DFT results

[Boltzmann equation in r2SCAN] MgCd₂Se₂S (space group Cmc2₁): off-diagonal fraction κ_OD/κ_L at 300 K (BTE, r2SCAN) = 1.91 %, κ_L anisotropy (max/min) at 300 K from the r²SCAN phonon BTE = 1.15, lowest directional κ_L at 300 K (r2SCAN, phonon BTE) = 4.23 W/m-K, mean phonon Γ/ω at 300 K (r2SCAN BTE) = 1.53 %, κ_l,avg (300 K, phonon BTE, r2SCAN) = 4.59 W/m-K
[DFT-LDA] Mg₅Ga₂ (pentamagnesium digallide) (space group Ibam): ΔE_f = -0.1 eV/atom; vs experiment: formation enthalpy -48.53 kJ/mol, or -0.07185 eV/atom (derived from measured fusion and liquid mixing enthalpies, fusion and mixing calorimetry)
[r²SCAN] CoRhAs(210) slab (space group Pnma): work function Φ = 4.6 eV
[HSE] BaPo (space group Fm-3m): theoretical smallest direct band-gap energy E_g,dir = 2.58 eV, D_calc = 6.19 g cm⁻³, energy above the convex hull of competing phases = -269 meV/atom; vs experiment: density 6.3 g/cm³ (halite type)
[HSE] Cu2ZnIn2S5 (space group Cm): theoretical smallest direct band-gap energy E_g,dir = 1.19 eV, D_calc = 4.55 g cm⁻³, energy above the convex hull of competing phases = 12 meV/atom
[Boltzmann equation in the hybrid HSE06] tetrarooseveltite (bismuth orthoarsenate), temperature: 300: mean phonon thermal conductivity at 300 K from Boltzmann transport with the HSE06 hybrid functional = 2.02 W/m-K, κ_L along the lowest-κ direction at 300 K (HSE06, BTE) = 1.47 W/m-K, anisotropy factor κ_lat(max)/κ_lat(min) at T = 300 K from the BTE with the HSE06 hybrid functional = 1.55, mode-averaged relative phonon linewidth ⟨Γ/ω⟩ (HSE06 + BTE, 300 K) = 3.60 %, ratio of coherences' conductivity κ_C to total lattice thermal conductivity at 300 K (Boltzmann equation, HSE06) = 18.55 %
[r²SCAN] Cu₂ZnSiSeS₃ (space group P1): cell volume per atom = 19 Å3/atom
[strained cells' levels (r2SCAN, without spin-orbit coupling)] ZrGeTe₄ (space group Cmc2₁), temperature: 600, bands: hse06, carriers: holes, doping: 19: valence-band deformation potential = 1.6 eV